YScAlN3 in #44, -2% biaxial strain in the (010) plane | GGA-PBEsol | energy relative to the unstrained structure 13.44 meV/atom | average in-plane stress (tensile positive) -9.725 GPa